First-principles data

Crystal & Theory & Remark & Thermochemical threshold energy at 0 K [eV] \\
\hline
production of NH$_2$⁻ plus Ta(NH$_2$)$_4$ by dissociative attachment of a free electron to vapor-phase Ta(NH$_2$)$_5$ & B2GP-PLYP-D3(BJ)//ωB97X-D3(BJ) & not checked against measurements & 3.00 \\